| crystal | method | remark | nearest Mo neighbor distance in the transition-state geometry of the most favorable hop [Å] | perpendicular height at the transition state for the most favourable hop, referenced to the clean surface's highest atom [Å] | Bader partial charge at the lowest-barrier hop's transition state [e] | absolute Hirshfeld spin moment of the adatom at the saddle point of the easiest hop [μB] |
|---|---|---|---|---|---|---|
| a single Zn adatom on bare β-Mo2N(001) | rev-vdW-DF2 | - | 2.62 | 2.27 | 0.06 | 0.00 |
| a single Co adatom on Mo(110) with Ta in a quarter of its top layer | r²SCAN+rVV10 | functionals disagree on its spin; the added element's arrangement is assumed | 2.38 | 1.94 | -0.20 | 2.00 |